r²SCAN run on MoTa (100) in C2/m, 15.9 Å film (remark: doubtful) finished: density of states within about 0.2 eV of the Fermi level = 0.648 states/eV per atom